[r2SCAN] Ga2AlN2Sb (P3m1): average DOS within approximately ±0.2 eV of the Fermi level = 0.172 states/eV per atom
[PBEsol] Hf2SnSb3 (P-4m2), (100) in-plane biaxial strain of +2.25%: average DOS within approximately ±0.2 eV of the Fermi level = 0.362 states/eV per atom, energy relative to the unstrained structure = 11.88 meV per atom, ⟨σ_∥⟩ (tension positive) = 3.478 GPa
[rev-vdW-DF2] Ga2TeS (R3m): conduction-band effective mass = 0.21 m_0
[r2SCAN] BaPt2Zn2 (I4/mmm): ΔH_f = -0.70 eV atom⁻¹